DFT results

Substitutional P on the C site (P_C) in NaCN4H3O [Pmma] (1/4 substitution) was studied in SevenNet-l3i5+D3(BJ) (machine-learned potential), where its substitution energy E_sub equals 1.12 eV.
Within r2SCAN+D3(BJ), Sb2AsTeS [C2/m] is found to have an enthalpy of formation of -0.15 eV/atom.